- Hf2 Pt1 V3 (R-3m), -0.75% uniaxial strain along [0001]: r²SCAN+D3(BJ) atomic volume 16.0 Å3/atom
- Rb2YScSe4 (P2/m), +2.4% uniaxial strain along [001]: DFT-PBEsol energy relative to the unstrained structure 3.073 meV atom⁻¹, longitudinal stress in uniaxial tension (+) or compression (−) 1.435 GPa
- Br1 Cl1 Ge1 (C2/m), at 4 GPa: RS-DDH calculated smallest direct gap 3.219 eV
- CdRh2In (Fm-3m): DFT-r2SCAN crystallographic density Dx 11.04 g cm⁻³, mean nearest-neighbor separation 2.765 angstrom, a-axis length 6.386 angstrom, mean distance d_avg of the 8 nearest atoms from the Cd site 2.765 angstrom
- B4 MgO: DFT-HSE06 calculated electronic band gap 5.18 eV; vs measured: MgO (Fm-3m): band gap 7.7 eV (approximate)
- La1 Na1 O4 Ti1 (P4/nmm): N12 atomic volume 13.1 Å3/atom
- As3GaN4 (P3m1): HISS calculated electronic band gap 0.00 eV
- Y2TeSe (P4mm): DFT (LDA) N(E) within ~0.2 eV of EF 0.476 states/eV per atom, average Fermi velocity 5.736 10⁵ m/s
- ordered Sn0.375Ge0.25Si0.375 (P3m1), at 1.5 GPa: PET-OMat-S (machine-learned potential) (remark: without LO-TO splitting) highest Γ-point phonon frequency 366 cm⁻¹
- ordered Cs0.5K0.5ZnP (P-3m1): DFT-r2SCAN crystallographic density Dx 3.851 g cm⁻³, mean nearest-neighbor separation 2.771 angstrom, a-axis length 4.077 angstrom, unit-cell edge length c 10.92 angstrom, mean distance d_avg of the 12 nearest atoms from the K site 3.461 angstrom
- ordered Al0.25In0.75Sb (P-43m): DFT-HSE06 calculated electronic band gap 0.79 eV
- SnGe2O6 (Ima2): rigid-ion Morse (force field) (remark: doubtful: it relaxed to a cell whose proportions differ from the given one's by over 8%) atomic volume 14.6 Å3/atom